With r²SCAN, we obtain for ordered Sc0.2Ga0.8N (space group Pmn21) a mass per unit volume of 5.70 g/cm^3, an energy above the convex hull of competing phases of 62 meV atom⁻¹ and an energy of cohesion of 4.83 eV atom⁻¹.
With r²SCAN, we obtain for Ag2PtZrO5 (space group C2/m) a mass per unit volume of 6.86 g/cm^3, an energy above the convex hull of competing phases of 156 meV atom⁻¹ and an energy of cohesion of 4.83 eV atom⁻¹.
Calculations on CaZn2O3 (space group Pnma) with r²SCAN yield a net magnetic moment μ of 0.0 μ_B/atom.
Calculations on the (101) surface of Cr9Ga2Si (space group P42/mmc) with r²SCAN yield a surface formation energy of 1.9 J m⁻².
Calculations on ScRu3Au (space group Pbcm) with r²SCAN yield a heat of formation of -0.3 eV atom⁻¹.
With r²SCAN, we obtain for the (100) surface of Mn2CuAl (space group Fm-3m) a surface formation energy of 1.8 J m⁻².
With r2SCAN+rVV10, we obtain for ordered GaAs0.8P0.2 (space group I-4m2) a mass per unit volume of 5.13 g/cm^3, an energy above the convex hull of competing phases of 5 meV atom⁻¹ and an energy of cohesion of 3.55 eV atom⁻¹.
Calculations on LaTi3O6 (space group P21/c) with r2SCAN+U yield a mass per unit volume of 5.19 g/cm^3 and an energy above the convex hull of competing phases of 21 meV atom⁻¹.
With r2SCAN+U, we obtain for NaFeMoO5 (space group P3m1) a calculated direct gap Eg^dir of 2.32 eV.
Calculations on TiCo2Be (space group Fm-3m) (double counting: fixed, bands: r2scan, kelvin: 600) with r2SCAN+DMFT at 600 K with a fixed double counting yield a percentage of magnetic-ion-derived states at the poorer edge of the DMFT gap Eg, reported as 0 if Eg is zero or set by a wide band of 0.00 %.
Calculations on MnFe4W3O16 (space group C2) with r2SCAN+U yield a mass per unit volume of 6.88 g/cm^3 and an energy above the convex hull of competing phases of 22 meV atom⁻¹.
With r²SCAN, we obtain for K3BaCl5 (space group Pmm2) a volume per atom of 31 Å³/atom.